crystal; method; total energy change from the initial state [eV]
Si: the Si(001) surface with 2 O and 4 H added, and 2 Si removed, structure 79c3a1; PBEsol; -0.10